DFT results

- FeCo3Pd2 in P-3m1, (11-20) surface, 7.8 Å film: DFT (r2SCAN) surface energy 1.95 J/m2
- (10-10) CaSbF6 surface in R-3, 8.7 Å film: SG4 (remark: doubtful: it includes the strain energy of another functional's geometry) surface energy 0.13 J/m2
- (010) Mg2Au3Ag3 surface in Immm, 9.6 Å film: optB88-vdW (remark: doubtful: it includes the strain energy of another functional's geometry) surface energy 0.88 J/m2
- (001) Co4AgSe8 surface in F-43m, 10.0 Å film: DFT (PBEsol) surface energy 0.41 J/m2
- (100) CaIrFeGe2 surface in I-4m2, 8.1 Å film: hybrid DFT (HSE06) (remark: doubtful: it includes the strain energy of another functional's geometry) surface energy 1.08 J/m2
- (0001) IrZn2Ge surface in P63/mmc, 12.3 Å film: r2SCAN+rVV10 (remark: doubtful: it includes the strain energy of another functional's geometry) surface energy 1.41 J/m2
- (110) Cu2ZrS3 surface in C2/m, 10.9 Å film: mBEEF (remark: doubtful: it includes the strain energy of another functional's geometry) surface energy 0.47 J/m2
- (10-10) Mg6IrPd2 surface in P-3m1, 7.9 Å film: DFT (r2SCAN) surface energy 1.17 J/m2
- (010) SrSnS2 surface in P21/m, 8.3 Å film: PBEsol+D3(BJ) (remark: doubtful: it includes the strain energy of another functional's geometry) surface energy 0.91 J/m2
- (11-20) V2CSn MAX phase surface, 4.6 Å film: hybrid DFT (HSE06) (remark: doubtful: it includes the strain energy of another functional's geometry) surface energy 2.10 J/m2
- (001) PdHg surface in P213, 5.2 Å film: r2SCAN+D3(BJ)-ATM+SOC (remark: doubtful: it includes the strain energy of another functional's geometry) surface energy 0.97 J/m2
- (100) Zr2PtGa2 surface in P4/mbm, 6.5 Å film: DFT (r2SCAN) surface energy 1.99 J/m2
- SrCuInSe3 in P21/m, (010) surface, 8.1 Å film: MACE-MPA-0 (machine-learned potential) surface energy 0.35 J/m2
- MgZrPtPd in F-43m, (110) surface, 13.7 Å film: EAM (force field) surface energy 1.45 J/m2
- Ca2ScCu9 in C2/m, (100) surface, 4.1 Å film: vdW-DF2 (remark: doubtful: it includes the strain energy of another functional's geometry) surface energy 0.66 J/m2
- (010) VHf3NbC5 surface in Imm2, 6.7 Å film: hybrid DFT (HSE06) (remark: doubtful: it includes the strain energy of another functional's geometry) surface energy 1.58 J/m2
- (110) IrNiO4 surface in I41md, 8.8 Å film: DFT-LDA (remark: doubtful: it includes the strain energy of another functional's geometry) surface energy 2.13 J/m2
- (100) Sc4TiO4Se4 surface in C2/m, 6.6 Å film: SevenNet-0 (machine-learned potential) surface energy 0.66 J/m2
- Ta3Mo5 in I4/mmm, (100) surface, 11.2 Å film: mBEEF (remark: doubtful: it includes the strain energy of another functional's geometry) surface energy 2.87 J/m2
- (010) ordered Cd0.5Hg0.5S surface in Pmc21, 14.3 Å film: DFT (PBEsol) surface energy 0.23 J/m2
- CaYPt2 in P4/mmm, (110) surface, 7.3 Å film: DFT (r2SCAN) surface energy 1.06 J/m2
- LaAg5Zn7 in C2, (100) surface, 13.7 Å film: DFT-LDA (remark: doubtful: it includes the strain energy of another functional's geometry) surface energy 1.26 J/m2
- (010) Lu2Si2O7 surface in P21/c, 15.9 Å film: PBEsol+D3 (remark: doubtful: it includes the strain energy of another functional's geometry) surface energy 1.48 J/m2
- CaYCuTe3 in P21/m, (010) surface, 8.4 Å film: hybrid DFT (HSE06) surface energy 0.58 J/m2
- (010) Na2CN2 surface in C2/m, 19.8 Å film: N12 (remark: doubtful: it includes the strain energy of another functional's geometry) surface energy 0.26 J/m2
- (110) ScZrPtPd surface in F-43m, 4.6 Å film: DFT (PBEsol) surface energy 1.37 J/m2
- PdSnSe2 in R-3m, (11-20) surface, 7.9 Å film: PET-OMat-S (machine-learned potential) surface energy 0.37 J/m2
- (110) PbSn2SSe2 surface in I4/mmm, 14.8 Å film: vdW-DF3-opt1 (remark: doubtful: it includes the strain energy of another functional's geometry) surface energy 0.39 J/m2
- IrAgGe2 in Pmn21, (100) surface, 5.5 Å film: optB88-vdW (remark: doubtful: it includes the strain energy of another functional's geometry) surface energy 0.94 J/m2
- Ti5NiGa4 in P4/mmm, (110) surface, 7.8 Å film: DFT-LDA (remark: doubtful: it includes the strain energy of another functional's geometry) surface energy 1.93 J/m2
- AuCu in I41/amd, (001) surface, 12.0 Å film: DFT (r2SCAN) surface energy 1.26 J/m2
- (001) K2IrBr6 surface in C2/m, 11.9 Å film: SevenNet-0 (machine-learned potential) surface energy 0.05 J/m2